Simulation summary

monoclinic TiZrO4 (#11), (100) plane strained biaxially by +1.5%, remaining dimensions unchanged by PBE → E_strain 5.185 meV per atom, average in-plane stress (σxx + σyy)/2 (tensile > 0) 4.931 GPa
alpha-AlLiO2, (0001)-plane biaxial strain: -1% by PBEsol → E_strain 2.817 meV per atom, average in-plane stress (σxx + σyy)/2 (tensile > 0) -5.167 GPa
monoclinic MnVTa2 (#10), (001) plane strained biaxially by +2%, remaining dimensions unchanged by MACE-MPA-0 (machine-learned potential) → E_strain 16.98 meV per atom, average in-plane stress (σxx + σyy)/2 (tensile > 0) 8.240 GPa
Ga3Al2PAs4 (R3m), -2% uniaxial strain along [0001] by GFN1-xTB (tight binding) → E_strain 2.855 meV per atom, σ (uniaxial, tension positive) -2.009 GPa